Calculated properties

rev-vdW-DF2 gives the band of the O-H stretch of weakly hydrogen-bonded OH bonded to Hf and Si (one mode per cell) at the reacting site after the step O-HfCl3* + H → O-HfCl2* + HCl (earlier: HfCl4 binds at O-H and loses Cl as HCl) on α-cristobalite SiO2(101) with 4.9 single silanols per nm² (1.6 nm² cell) (remark: the product may have lower forms) a mean length of the stretching bonds of 0.987 Å.
r²SCAN+rVV10 predicts that the band of the symmetric W-F stretch of F bonded to W (one mode per cell) at the reacting site after the step O-WF5* + H2O → O-WF4(OH)* + HF (earlier: WF6 binds at O-H and loses F as HF) on amorphous InGaZnO4 slab bearing 6.9 OH per square nanometer of surface (in-plane cell area of 1.2 nm²) (remark: one small patch, and a learned potential made the glass; the product may have lower forms) has a mean length of the stretching bonds of 1.896 Å and a Cartesian force constant between the bond's two atoms (along the bond) of 19.8 eV/Å².